Computed values

formula	symmetry	case	theory	remark	result
SrMg2N2	P-3m1	electrons	r2SCAN with spin–orbit coupling	-	maximum power factor divided by relaxation time at 300 K 14 ×10¹⁰ W/(m K² s); maximum power factor divided by relaxation time at 600 K 40 ×10¹⁰ W/(m K² s); maximum power factor divided by relaxation time at 900 K 72 ×10¹⁰ W/(m K² s)
C8H8CaO8	P-1	holes	HSE06 with spin–orbit coupling	The holes are so heavy that they may hop rather than move in bands, which the calculation assumes	maximum power factor divided by relaxation time at 300 K 0.32 ×10¹⁰ W/(m K² s); maximum power factor divided by relaxation time at 600 K 0.22 ×10¹⁰ W/(m K² s); maximum power factor divided by relaxation time at 900 K 0.20 ×10¹⁰ W/(m K² s)
CsK2Sc(PO4)2	P-3m1, No. 164	holes	HSE06 with spin–orbit coupling	-	maximum power factor divided by relaxation time at 300 K 24 ×10¹⁰ W/(m K² s); maximum power factor divided by relaxation time at 600 K 30 ×10¹⁰ W/(m K² s); maximum power factor divided by relaxation time at 900 K 29 ×10¹⁰ W/(m K² s)
Ca3Rh(CN)3	P63/m, No. 176	holes	r2SCAN with spin–orbit coupling	The undoped crystal's own electrons and holes change the coefficient by 10 μV/K or more up to 10¹⁸ per cm³ at 600 K and up to 10¹⁹ at 900 K, and the second set's often at heavier doping and lower temperature too. Those values, of which some even have their sign reversed, hang on the gap, and on giving electrons and holes the same relaxation time. r2SCAN usually makes a gap too narrow. HSE06 gives these bands a gap of 1.29 eV	maximum power factor divided by relaxation time at 300 K 27 ×10¹⁰ W/(m K² s); maximum power factor divided by relaxation time at 600 K 28 ×10¹⁰ W/(m K² s); maximum power factor divided by relaxation time at 900 K 24 ×10¹⁰ W/(m K² s)
AgIn3Se5	P1, No. 1	holes	r2SCAN with spin–orbit coupling	The undoped crystal's own electrons and holes change the coefficient by 10 μV/K or more up to 10¹⁸ per cm³ at 900 K, and the second set's often at heavier doping and lower temperature too. Those values hang on the gap, and on giving electrons and holes the same relaxation time. r2SCAN usually makes a gap too narrow. HSE06 gives these bands a gap of 1.28 eV	peak thermoelectric power factor per relaxation time at 300 K for a thermopower magnitude of 100 μV/K or more 8.6 ×10¹⁰ W/(m K² s)
BiInWO6	P-31c, No. 163	holes	HSE06 with spin–orbit coupling	-	maximum power factor divided by relaxation time at 300 K 4.4 ×10¹⁰ W/(m K² s); maximum power factor divided by relaxation time at 600 K 12 ×10¹⁰ W/(m K² s); maximum power factor divided by relaxation time at 900 K 20 ×10¹⁰ W/(m K² s)
LaTiNbO6	C2, No. 5	holes	r2SCAN with spin–orbit coupling	-	maximum power factor divided by relaxation time at 300 K 9.0 ×10¹⁰ W/(m K² s); maximum power factor divided by relaxation time at 600 K 15 ×10¹⁰ W/(m K² s); maximum power factor divided by relaxation time at 900 K 17 ×10¹⁰ W/(m K² s)
AgAl5Te8	P-42m, No. 111	electrons	HSE06 with spin–orbit coupling	-	maximum power factor divided by relaxation time at 300 K 13 ×10¹⁰ W/(m K² s); maximum power factor divided by relaxation time at 600 K 41 ×10¹⁰ W/(m K² s); maximum power factor divided by relaxation time at 900 K 74 ×10¹⁰ W/(m K² s)
La5Pb3P	P63/mcm, No. 193	electrons	HSE06 with spin–orbit coupling	-	peak thermoelectric power factor per relaxation time at 600 K for a thermopower magnitude of 100 μV/K or more 13 ×10¹⁰ W/(m K² s)
Sr4AsNTe	Cmcm, No. 63	holes	HSE06 with spin–orbit coupling	-	peak thermoelectric power factor per relaxation time at 300 K for a thermopower magnitude of 100 μV/K or more 7.1 ×10¹⁰ W/(m K² s)
Sr2P4O12·6H2O	P-1, No. 2	electrons	r2SCAN with spin–orbit coupling	-	maximum power factor divided by relaxation time at 300 K 3.0 ×10¹⁰ W/(m K² s); maximum power factor divided by relaxation time at 600 K 8.3 ×10¹⁰ W/(m K² s); maximum power factor divided by relaxation time at 900 K 15 ×10¹⁰ W/(m K² s)
Sr2CaAl2As4	C2/m	holes	r2SCAN with spin–orbit coupling	The undoped crystal's own electrons and holes change the coefficient by 10 μV/K or more up to 10¹⁸ per cm³ at 600 K and up to 10¹⁹ at 900 K, and the second set's often at heavier doping and lower temperature too. Those values, of which some even have their sign reversed, hang on the gap, and on giving electrons and holes the same relaxation time. r2SCAN usually makes a gap too narrow. HSE06 gives these bands a gap of 0.78 eV	maximum power factor divided by relaxation time at 300 K 9.5 ×10¹⁰ W/(m K² s); maximum power factor divided by relaxation time at 600 K 25 ×10¹⁰ W/(m K² s); maximum power factor divided by relaxation time at 900 K 39 ×10¹⁰ W/(m K² s)
Ca2ZnO3	Immm, No. 71	electrons	HSE06 with spin–orbit coupling	-	maximum power factor divided by relaxation time at 300 K 2.5 ×10¹⁰ W/(m K² s); maximum power factor divided by relaxation time at 600 K 6.9 ×10¹⁰ W/(m K² s); maximum power factor divided by relaxation time at 900 K 12 ×10¹⁰ W/(m K² s)
SmIrSi3	I4mm, No. 107	holes	HSE06	-	maximum power factor divided by relaxation time at 300 K 0.59 ×10¹⁰ W/(m K² s); maximum power factor divided by relaxation time at 600 K 1.6 ×10¹⁰ W/(m K² s); maximum power factor divided by relaxation time at 900 K 2.2 ×10¹⁰ W/(m K² s)
ordered Mg0.8Cd0.2Se	P3m1, No. 156	electrons	HSE06 with spin–orbit coupling	-	maximum power factor divided by relaxation time at 300 K 1.6 ×10¹⁰ W/(m K² s); maximum power factor divided by relaxation time at 600 K 3.2 ×10¹⁰ W/(m K² s); maximum power factor divided by relaxation time at 900 K 4.7 ×10¹⁰ W/(m K² s)
LiAs (lithium monoarsenide)	P21/c, No. 14	holes	r2SCAN with spin–orbit coupling	The undoped crystal's own electrons and holes change the coefficient by 10 μV/K or more up to 10¹⁹ per cm³ at 900 K, and the second set's often at heavier doping and lower temperature too. Those values hang on the gap, and on giving electrons and holes the same relaxation time. r2SCAN usually makes a gap too narrow. HSE06 gives these bands a gap of 0.98 eV	maximum power factor divided by relaxation time at 300 K 8.9 ×10¹⁰ W/(m K² s); maximum power factor divided by relaxation time at 600 K 22 ×10¹⁰ W/(m K² s); maximum power factor divided by relaxation time at 900 K 37 ×10¹⁰ W/(m K² s)
CsGa3	I-4m2, No. 119	electrons	HSE06 with spin–orbit coupling	-	peak thermoelectric power factor per relaxation time at 900 K for a thermopower magnitude of 100 μV/K or more 49 ×10¹⁰ W/(m K² s)
SrTiSiO5	C2/c, No. 15	electrons	r2SCAN with spin–orbit coupling	-	maximum power factor divided by relaxation time at 300 K 23 ×10¹⁰ W/(m K² s); maximum power factor divided by relaxation time at 600 K 39 ×10¹⁰ W/(m K² s); maximum power factor divided by relaxation time at 900 K 49 ×10¹⁰ W/(m K² s)
AgAl3As2Se2	P-4m2, No. 115	electrons	r2SCAN with spin–orbit coupling	-	maximum power factor divided by relaxation time at 300 K 6.6 ×10¹⁰ W/(m K² s); maximum power factor divided by relaxation time at 600 K 28 ×10¹⁰ W/(m K² s); maximum power factor divided by relaxation time at 900 K 57 ×10¹⁰ W/(m K² s)
LaRhTeO6	P-31c, No. 163	holes	r2SCAN with spin–orbit coupling	The holes are so heavy that they may hop rather than move in bands, which the calculation assumes	maximum power factor divided by relaxation time at 300 K 9.2 ×10¹⁰ W/(m K² s); maximum power factor divided by relaxation time at 600 K 9.7 ×10¹⁰ W/(m K² s); maximum power factor divided by relaxation time at 900 K 9.7 ×10¹⁰ W/(m K² s)
BaSr(SeO3)2	R-3	electrons	HSE06 with spin–orbit coupling	-	maximum power factor divided by relaxation time at 300 K 22 ×10¹⁰ W/(m K² s); maximum power factor divided by relaxation time at 600 K 37 ×10¹⁰ W/(m K² s); maximum power factor divided by relaxation time at 900 K 42 ×10¹⁰ W/(m K² s)
MoS2 (molybdenum(IV) sulfide)	P63/mmc, No. 194	electrons	r2SCAN with spin–orbit coupling	-	maximum power factor divided by relaxation time at 300 K 23 ×10¹⁰ W/(m K² s); maximum power factor divided by relaxation time at 600 K 61 ×10¹⁰ W/(m K² s); maximum power factor divided by relaxation time at 900 K 87 ×10¹⁰ W/(m K² s)
Ca2Nb2O7 (calcium pyroniobate)	Fd-3m, No. 227	holes	r2SCAN with spin–orbit coupling	-	maximum power factor divided by relaxation time at 300 K 15 ×10¹⁰ W/(m K² s); maximum power factor divided by relaxation time at 600 K 24 ×10¹⁰ W/(m K² s); maximum power factor divided by relaxation time at 900 K 25 ×10¹⁰ W/(m K² s)
ordered Ga0.5Al0.5Sb0.5As0.5	R3m, No. 160	electrons	HSE06 with spin–orbit coupling	-	peak thermoelectric power factor per relaxation time at 300 K for a thermopower magnitude of 100 μV/K or more 0.75 ×10¹⁰ W/(m K² s); peak thermoelectric power factor per relaxation time at 600 K for a thermopower magnitude of 100 μV/K or more 2.3 ×10¹⁰ W/(m K² s); peak thermoelectric power factor per relaxation time at 900 K for a thermopower magnitude of 100 μV/K or more 4.7 ×10¹⁰ W/(m K² s)
Ag2MgSnS4	P-42m	electrons	HSE06 with spin–orbit coupling	-	peak thermoelectric power factor per relaxation time at 300 K for a thermopower magnitude of 100 μV/K or more 2.2 ×10¹⁰ W/(m K² s); peak thermoelectric power factor per relaxation time at 600 K for a thermopower magnitude of 100 μV/K or more 9.8 ×10¹⁰ W/(m K² s)
ordered CuGa0.5Al0.5Te2	I-42m, No. 121	electrons	r2SCAN with spin–orbit coupling	The undoped crystal's own electrons and holes change the coefficient by 10 μV/K or more up to 10¹⁸ per cm³ at 600 K and up to 10¹⁹ at 900 K, and the second set's often at heavier doping and lower temperature too. Those values hang on the gap, and on giving electrons and holes the same relaxation time. r2SCAN usually makes a gap too narrow. HSE06 gives these bands a gap of 0.88 eV	maximum power factor divided by relaxation time at 300 K 4.1 ×10¹⁰ W/(m K² s); maximum power factor divided by relaxation time at 600 K 14 ×10¹⁰ W/(m K² s); maximum power factor divided by relaxation time at 900 K 29 ×10¹⁰ W/(m K² s)
LiBeSb	P63mc, No. 186	holes	HSE06 with spin–orbit coupling	-	maximum power factor divided by relaxation time at 300 K 4.0 ×10¹⁰ W/(m K² s); maximum power factor divided by relaxation time at 600 K 12 ×10¹⁰ W/(m K² s); maximum power factor divided by relaxation time at 900 K 22 ×10¹⁰ W/(m K² s)
BaHgS2	Pmc21, No. 26	electrons	HSE06 with spin–orbit coupling	-	maximum power factor divided by relaxation time at 300 K 2.7 ×10¹⁰ W/(m K² s); maximum power factor divided by relaxation time at 600 K 6.8 ×10¹⁰ W/(m K² s); maximum power factor divided by relaxation time at 900 K 11 ×10¹⁰ W/(m K² s)
Cu2HgSnTe2Se2	C2	holes	r2SCAN with spin–orbit coupling	The undoped crystal's own electrons and holes change the coefficient by 10 μV/K or more up to 10¹⁹ per cm³ at 300 K, up to 10²⁰ at 600 K and up to 10²⁰ at 900 K, and the second set's often at heavier doping and lower temperature too. Those values, of which some even have their sign reversed, hang on the overlap, and on giving electrons and holes the same relaxation time. r2SCAN can close a real gap. HSE06 gives these bands a gap of 0.27 eV	peak thermoelectric power factor per relaxation time at 300 K for a thermopower magnitude of 100 μV/K or more 4.8 ×10¹⁰ W/(m K² s); peak thermoelectric power factor per relaxation time at 600 K for a thermopower magnitude of 100 μV/K or more 27 ×10¹⁰ W/(m K² s)
ordered Zr0.5Ti0.5O2	P2/c, No. 13	holes	r2SCAN with spin–orbit coupling	-	maximum power factor divided by relaxation time at 300 K 15 ×10¹⁰ W/(m K² s); maximum power factor divided by relaxation time at 600 K 41 ×10¹⁰ W/(m K² s); maximum power factor divided by relaxation time at 900 K 55 ×10¹⁰ W/(m K² s)
AgAuTeSe3	P21/m, No. 11	electrons	HSE06 with spin–orbit coupling	-	peak thermoelectric power factor per relaxation time at 300 K for a thermopower magnitude of 100 μV/K or more 3.1 ×10¹⁰ W/(m K² s); peak thermoelectric power factor per relaxation time at 600 K for a thermopower magnitude of 100 μV/K or more 26 ×10¹⁰ W/(m K² s)
Tl3ScF6	Fm-3m, No. 225	holes	r2SCAN with spin–orbit coupling	-	maximum power factor divided by relaxation time at 300 K 18 ×10¹⁰ W/(m K² s); maximum power factor divided by relaxation time at 600 K 31 ×10¹⁰ W/(m K² s); maximum power factor divided by relaxation time at 900 K 33 ×10¹⁰ W/(m K² s)